rhombohedral CeNi$_{3}$ in R-3m | r2SCAN (remark: the magnetic order is undecided) | magnetization M 0.0 Bohr magnetons per atom
Zr3Nb2Al3 in P63/mcm | r2SCAN | magnetization M 0.0 Bohr magnetons per atom
tetragonal BeNH in P4/nmm | r2SCAN+rVV10 | magnetization M 0.0 Bohr magnetons per atom
CeS in Fm-3m | r2SCAN | magnetization M 0.0 Bohr magnetons per atom
tetragonal AcOBr in P4/nmm | r2SCAN+D4 | magnetization M 0.0 Bohr magnetons per atom
orthorhombic ZnBeTe$_{2}$ in Pmn2$_{1}$ | HSE06 | magnetization M 0.0 Bohr magnetons per atom
hexagonal PrPtP in P-6m2 | r2SCAN (remark: 4f moments left out) | magnetization M 0.0 Bohr magnetons per atom
tetragonal HoAsO$_{4}$ in I4$_{1}$/amd | r2SCAN (remark: 4f moments left out) | magnetization M 0.0 Bohr magnetons per atom
rhombohedral Tl$_{2}$Zn$_{2}$O$_{3}$ in R32 | r2SCAN+rVV10 | magnetization M 0.0 Bohr magnetons per atom
rhombohedral OsRh$_{3}$ in R-3m | PBE | magnetization M 0.0 Bohr magnetons per atom
NbAs in P-6m2 | r2SCAN+rVV10 | magnetization M 0.0 Bohr magnetons per atom
tetragonal NiInAsO$_{6}$ in P4$_{2}$nm | r2SCAN+rVV10 | magnetization M 0.0 Bohr magnetons per atom